Computed values

| Crystal | System | Functional | Remark | Result |
|---|---|---|---|---|
| Ru(0001) slab with an ordered (2×2) overlayer of O adatoms in threefold hcp positions (¼ monolayer) | surface Ru atom (bonded to O and 9 Ru, and to 2 Si of the adsorbate; 1.2 Å below the adsorbate-free surface's top heavy atom) beside reacted Si2H6 (split into 2 × SiH2 (on O and Ru) and 2 × H (on Ru)), adsorbate coverage of 0.99 per nm² | r2SCAN ΔSCF on r2SCAN+rVV10 geometries | its lab check passed, but had no case like this; other products may be lower | core-level Ru 3d5/2 binding energy (from the Fermi level, calibrated to one measured line) 279.93 eV; core-level Ru 3d5/2 binding-energy shift (relative to the substrate's own line) -0.06 eV; initial-state part of the Ru 3d5/2 shift (relative to the substrate's own line) -0.02 eV; final-state (screening) part of the Ru 3d5/2 shift (relative to the substrate's own line) -0.04 eV |
| bare RuAl(110) | surface Ru atom (bonded to 6 Al and 4 Ru, and to O of the adsorbate; 0.1 Å above the adsorbate-free surface's top heavy atom) beside intact adsorbed H2O2, coverage 1.00 per nm² | r2SCAN ΔSCF on r2SCAN+rVV10 geometries | its lab check passed, but had no case like this; its calibration, in a metal, may not carry over; at best metastable, as a reacted form is lower | core-level Ru 3d5/2 binding energy (from the Fermi level, calibrated to one measured line) 278.84 eV |